Hf at the (112̄2)[11̄00] symmetric tilt grain boundary of hcp Ru (most open Ru substitutional site, solute coverage 1/0.95 nm⁻²) was studied in r2SCAN (remark: this method missed its lab check), where its E_seg vs. substitutional solute in bulk Ru (E_seg < 0: segregation favored) equals -0.54 eV.